When NbPt9Zn2 (space group #123) is calculated with r²SCAN, the density of states within about 0.4 eV of the Fermi level is 0.586 states/eV per atom. We ran rVV10 on an Al-for-S substitution (Al_S) (site 2 of 3) in TiS3 (titanium trisulphide) (space group #11) (1 out of 24) and found that its substitution energy is 0.45 eV.